Simulation summary

r2SCAN+rVV10 run on Sn3PS4Cl3 (space group R3, No. 146) finished: hole effective mass in the ab plane = 15 m₀, hole effective mass along the c axis = 0.30 m₀